Computed values

PBEsol at r²SCAN's lattice gives N replacing O next to F replacing O in cubic Sc2O3 (Ia-3) (charge state 0, C1 symmetry) an average N–Sc bond length over 4 bonds to the defect N of 2.073 Å and an average F–Sc bond length over 2 bonds to the defect F of 2.176 Å.